Calculated properties

NbSi2 (space group P6222), Cu on Si's site / RPBE + defect scattering theory (remark: not checked against measurements) / residual resistivity in the dilute limit (averaged over directions) 31.6 μΩ cm per at.%